Simulation summary

reconstructed, F-bearing fluorinated monoclinic HfO2(-111) surface with 0.8 HF adsorbed per nm², reaction HF(g) → HF(surface, split or whole), 1.31 nm² cell | RPBE//r2SCAN+rVV10 (remark: not checked against measurements; a rebuilt layer, which a real surface needn't reach) | mean energy of reaction for building up this coverage from zero: -0.44 eV
HfO2/SiO2 on Si0.5Ge0.5(001) strained to Si, added P atom (bonded to 1 O at 1.66 Å, 1 Si at 2.29 Å and 1 Ge at 2.34 Å; 0.5 Å into the Si0.5Ge0.5 from the Si0.5Ge0.5/SiO2 interface at the channel's upper face) at a Si dangling bond (backed by one Ge, one O and one Si) with P in place of the Si (charge 0; 0.5 Å into the Si0.5Ge0.5 from the Si0.5Ge0.5/SiO2 interface at the channel's upper face) in a stack | PBEsol ΔSCF on HSE06 geometries (remark: atoms' shifts narrowly missed their lab check; one small model of the interface; the alloy is an ordered stand-in) | P 2p3/2 core-level energy below the Si0.5Ge0.5 valence band maximum, with one-point calibration to experiment: 130.30 eV
Ir(111) (clean surface), C atom (bonded to H, C and Co, and to Ir of the surface) of intact adsorbed dicobalt hexacarbonyl tert-butylacetylene, coverage 0.63 per nm² | RPBE ΔSCF on r2SCAN+rVV10 geometries (remark: its lab check passed, but had no case like this; partly dissociated, with a bond stretched by over 18%; at best metastable, as a reacted form is lower) | C 1s core-level binding energy relative to EF (calibrated against one experimental peak): 283.49 eV
near-interfacial oxygen vacancy in the SiO2/Si(110) system, 5.0 Å into the amorphous SiO2 from interface 1, total charge 0, reaction: Si-Si + a free H atom → Si• + H-Si, or a bridge of H | r2SCAN+rVV10 + transition-state theory with a kT/h prefactor (remark: one path at one site in one model; not checked against measurements) | log10 kf (kf in s⁻¹, ZPE-corrected) at 125 °C: -0.5 | log10 kf (kf in s⁻¹, ZPE-corrected) at 400 °C: 5.2 | decadic logarithm of the ZPVE-corrected rate constant of the reverse reaction in s⁻¹ at 125 °C: -16.6 | decadic logarithm of the ZPVE-corrected rate constant of the reverse reaction in s⁻¹ at 400 °C: -4.3
zinc-blende GeSi, sulfur-for-germanium substitution (SGe), ordered model, neutral, 1e20 defects/cm³ | HSE06 (partly with r2SCAN force constants) + T-matrix and Boltzmann transport (remark: the same calculation in r2SCAN missed its lab check; rough, as its electronic state depends on the k-points; the real, disordered material conducts heat much less well; rough, as a distortion around the defect is nearly unstable; the force constants are rough) | avg. phonon-defect relaxation rate 1/τ_def (f = 0.5 THz): 1.5 ns⁻¹ | avg. phonon-defect relaxation rate 1/τ_def (f = 1 THz): 67 ns⁻¹ | avg. phonon-defect relaxation rate 1/τ_def (f = 1.5 THz): 550 ns⁻¹ | avg. phonon-defect relaxation rate 1/τ_def (f = 2 THz): 160 ns⁻¹ | avg. phonon-defect relaxation rate 1/τ_def (f = 3 THz): 95 ns⁻¹ | avg. phonon-defect relaxation rate 1/τ_def (f = 4 THz): 85 ns⁻¹
antiferrodistortive SrTiO3, titanium vacancy (VTi), net spin 1 μB at charge -1 and 0 μB at charge -2, in a metastable form at charge -1 | r2SCAN (remark: one charge is never the lowest (negative U); one charge would lose its carrier to a band; depends on the cell's size; the host itself traps this carrier about as well; may include a distortion of the host itself; this method missed its lab check) | (-/2-) CTL above the VBM: -0.12 eV | (-/2-) CTL below the CBM: 2.42 eV
amorphous InGaZnO4 of low density (5.53 g/cm³), O atom (neighbours Ga at 1.83 Å (which has 4 O), Zn at 1.88 Å (4 O), Zn at 1.90 Å (5 O)), defect-free, quenched sample 4, 1 eV broadening, energy scale calibrated to ZnO's measured peak | r2SCAN with half a core hole (remark: such values missed their lab check; a learned potential made the glass) | leading-edge position of the O K-edge XAS at σ_abs = 0.25 Mb: 532.23 eV | center of gravity of the O K-edge absorption from 528 to 548 eV: 539.27 eV | energy position of peak 1 of 3 in the O K-edge X-ray absorption near-edge structure: 536.5 eV | O K-edge NEXAFS peak energy (2nd peak out of 3): 543.3 eV | O K-edge absorption peak energy (3rd of 3 peaks): 545.8 eV
the reaction HCN* → CN* + H* on Si-terminated HfSi(210) (axes b < c < a) | harmonic transition-state theory on optB88-vdW//rev-vdW-DF2 (remark: the same calculation in rev-vdW-DF2 missed its lab check on barriers) | decadic logarithm of the forward rate coefficient in s⁻¹ at 200 °C: 6.1 | decadic logarithm of the forward rate coefficient in s⁻¹ at 300 °C: 7.5 | decadic logarithm of the forward rate coefficient in s⁻¹ at 400 °C: 8.4 | lg(k_rev/s⁻¹) at 300 °C, site-normalised, unit coverages: 7.4 | log₁₀ of the surface reaction probability per collision from the gas phase at 300 °C: 0.0
interstitial O in a stack with an a-Al2O3 dielectric, TiN(001) top and bottom electrodes and 5.2 extra O per nm², 3.6 Å from the electrode's outer plane at interface 1, in the amorphous Al2O3, 8.6×10¹³ per cm² | LAK (remark: one site in one model; includes another atom's leaving its site) | change in the electrode's Bader electron count caused by the defect: -0.83 | Bader charge on O: -1.71 e
an O vacancy with added H near the interface of Al2SiO5 on GaN(0001), 0.8 Å into the amorphous Al2SiO5 from interface 1, the Ga face, (0001), of GaN against Al2SiO5 | TASK (remark: one site in one model; one charge is only metastable; the passivant doesn't stay bonded at the defect; the same calculation in HSE06 missed its lab check) | energy of the +3/+2 transition level relative to the valence-band edge of GaN: 3.79 eV | energy of the +2/+1 transition level relative to the valence-band edge of GaN: -1.25 eV
surface reaction SiI2OCH(CH3)2_ads → SiIOCH(CH3)2_ads + I_ads on Ti5Si3(0001), Si/Ti termination | RPBE//rev-vdW-DF2 (remark: the program warned about an electronic state; the barrier may be far too high, as the path may not begin at the reactant's lowest pose) | forward activation barrier from the adsorbed reactant: 0.53 eV
Ga1 Sb1, silver-for-gallium substitution (AgGa) | r2SCAN+rVV10 (remark: the spin is unsure) | number of unpaired electrons (q = -1): 1 | number of unpaired electrons (q = -2): 0.0 | local magnetic moment on the Ag atom in charge state -1, within its PAW sphere: 0.07 Bohr magnetons
wurtzite GaN (P63mc), As on N's site next to B on Ga's site, net spin 0 μB at charge +2 and 1 μB at charge +1 | DD-r2SCAN | total mass-weighted distortion ΔQ (+2/+1): 4.85 amu^½ Å | ΔR_max between charge states +2 and +1: 0.61 angstrom
gas-phase ligand exchange PtH(MeCp)(CH3)2 + SiH4 → PtH2(MeCp)(CH3) + SiH3CH3 | PBE0-D3(BJ) on a saddle from the learned potential OrbMol-v2 (remark: not checked against measurements; DFT didn't confirm this saddle) | relative electronic energy ΔE of the singlet TS (separated reactants as zero): 145.4 kJ mol⁻¹
Ag diffusion along the coincidence interface of Cu(111) with β-Si3N4(0001), matched at 9:1 surface cells, rotated by 0°, Si3N4 strained by -0.3% and -0.3% | PBEsol (remark: the same calculation in r2SCAN missed its lab check; an idealized interface; may depend on the cell's width) | energy barrier for Ag interstitial or interstitialcy migration along [-101]: 2.28 eV | energy barrier for Ag interstitial or interstitialcy migration along [1-21]: 2.28 eV
reaction CoCp(CO)2* → CoCp(CO)* + CO* on Si-terminated CoSi2(111) precovered with 2.0 (Cp) per nm², 1.49 nm² cell | optB88-vdW//rev-vdW-DF2 (remark: the same calculation in rev-vdW-DF2 missed its lab check on clean surfaces' barriers; the layer rearranges into a higher form than its reference, and a lower one may exist; the search may have missed a lower arrangement of the layer) | forward activation barrier from the adsorbed reactant: 0.60 eV | TS energy vs. gas-phase reactant: -0.76 eV | ETS(covered) − ETS(clean), both relative to the gas phase: -0.32 eV